Formula; Symmetry; Functional; Atomic volume [Å³ per atom]
RbSnSeS₂; P1̄; r2SCAN+rVV10; 29